According to PBEsol, SnGeSi6 (Cm) has a volume per atom of 21.9 Å³/atom. According to HSE06, C9Si (R3m, #160) has a volume per atom of 6.5 Å³/atom. According to PBEsol, TaPt8 (I4/mmm) has a volume per atom of 15.2 Å³/atom. At the HSE06 level, ordered MgYCuAs1.5P0.5 (Cm, #8) shows a volume per atom of 20.3 Å³/atom.